Calculated properties

Formula	Symmetry	System	Method	Remark	Result
Sr5Te4Se	I4/mmm	holes	r²SCAN with spin–orbit coupling	-	Seebeck coefficient at 600 K (doping 1e+18 per cm³) 542 μV/K; Seebeck coefficient at 600 K (doping 1e+19 per cm³) 346 μV/K; Seebeck coefficient at 600 K (doping 1e+20 per cm³) 166 μV/K; Seebeck coefficient at 600 K (doping 1e+21 per cm³) 54 μV/K
rhombohedral potassium palladium oxide (KPd$_2$O$_3$)	No. 166	-	HSE06 with spin–orbit coupling	-	undoped carriers of each sign (900 K) 2.2e+16 per cm³
trigonal barium magnesium oxide (BaMgO$_2$)	No. 152	-	r2SCAN	-	rms displacement along one axis at 0 K (Ba) 0.038 Å; rms displacement along one axis at 0 K (Mg) 0.049 Å; rms displacement along one axis at 0 K (O) 0.063 Å
monoclinic sodium zinc phosphate	No. 14	-	r2SCAN	-	rms displacement along one axis at 298 K (Na) 0.128 Å; rms displacement along one axis at 298 K (Zn) 0.101 Å; rms displacement along one axis at 298 K (P) 0.090 Å; rms displacement along one axis at 298 K (O) 0.124 Å
GeO	P212121	at 300 K	r2SCAN	-	frequency below which heat is carried in 100 nm grains (50%) 55 cm-1; frequency below which heat is carried in 100 nm grains (90%) 183 cm-1
monoclinic silver copper platinum oxide (AgCuPtO$_4$)	No. 12	-	r2SCAN	without LO-TO splitting	top optical phonon 631 cm⁻¹
YZr4O9	P1	-	r2SCAN	without LO-TO splitting	top optical phonon 662 cm⁻¹
hexagonal iridium	No. 194	-	r2SCAN	-	resistivity rise at 300 K 0.36 % per K; resistivity at 77 K 1.2 μΩ cm; resistivity of 8nm wire along best of three axes at 300 K 12 μΩ cm; current weighted mean free path at 300 K 6.0 nm; Drude lifetime at 300 K 7.8 fs; electronic thermal conductivity by Wiedemann Franz at 300 K 92 W/(m K)